At the DFT (r2SCAN) level, Ti substituting for Hf in Hf4ZrN4 [I4/m] (1 in 16) shows a substitutional energy of 0.04 eV.

At the DFT (r2SCAN) level, the point defect Cl_S (site 3 of 5) in monoclinic Cd₅ZnS₅Te [Cm, No. 8] (1 in 15) shows a lattice constant a of 15.60 Å, a lattice parameter b of 4.184 Å, a c-axis length of 10.01 Å, an average distance from the dopant site to its 4 nearest neighbors of 2.753 Å and a volume change per atom of 1.742 %.

At the r²SCAN+rVV10 level, an ultrathin sheet of rhombohedral boron monoselenide (BSe) [R-3m, No. 166] (2 layers) shows a cleavage energy E_cl of 0.29 J/m^2.

At the HISS level, monoclinic SrZn₂F₆ [C2/m, No. 12] shows a m_e* of 0.56 m_0.

At the DFT-PBEsol level, CsNaCd2Sb2 [C2/m] shows an electronic DOS in a window of about ±0.4 eV centered on the Fermi energy of 0.135 states/eV per atom.

According to DFT (r2SCAN), orthorhombic MnFe₃Co₂Ni₄ [Pmm2, No. 25] (remark: doubtful) has an enthalpy of formation of -0.03 eV atom⁻¹.

At the hybrid DFT (HSE06) level, monoclinic Ni₄Co₂AuIn₃ [Pm, No. 6] (remark: doubtful) shows a mixing energy relative to Ni₄Au₃In₃ and Ni₄Co₃In₃ in the P2/m structure of -23.30 meV atom⁻¹.

At the r²SCAN+D3(BJ) level, the point defect P_S (site 2 of 5) in monoclinic ordered SnPtS₂.₅Se₁.₅ [Pm, No. 6] (1 in 10) shows a total magnetization of the cell of 1 μB and a highest spin moment of any atom of 0.324 μB.

At the hybrid DFT (HSE06) level, the (100) surface of Pd5Au2Te [I4/mmm] (10.2 Å film) shows a calculated bandgap of 0.00 eV.

At the DFT-PBEsol level, orthorhombic Sc₅As₃Se₃ [Pmm2, No. 25] (remark: doubtful) shows a direction-averaged hole mass m_h (harmonic mean) of 1.700 m_0.

According to hybrid DFT (HSE06), tetragonal Hf₅Zn₃ [P4/mmm, No. 123] has a calculated bandgap of 0.00 eV.

At the DFT-PBEsol level, the (11-20) trigonal GaAl₂BP₄ surface [P3m1, No. 156] (9.2 Å film) shows a surface energy per unit area of 0.58 J/m^2.

At the hybrid DFT (HSE06) level, the (010) orthorhombic Y₂ScN₃ surface [Immm, No. 71] (4.8 Å film) shows a calculated E_g (direct) of 1.575 eV.

According to SCAN+rVV10, orthorhombic ordered Cs₀.₅Rb₀.₅KLu₂P₂O [Amm2, No. 38] (remark: doubtful: it includes the strain energy of another functional's geometry) has a mixing energy relative to RbKLu₂P₂O and CsKLu₂P₂O in the I4mm structure of 1.518 meV atom⁻¹.

At the AM05 level, cubic Sc₆Ga₂N [Fm-3m, No. 225] shows an electronic DOS in a window of about ±0.4 eV centered on the Fermi energy of 0.863 states/eV per atom.

According to DFT (LDA), an ultrathin sheet of monoclinic Cu₂Sb₂Se₅ [C2/m, No. 12] (1 layer) has a work function φ of 5.59 eV.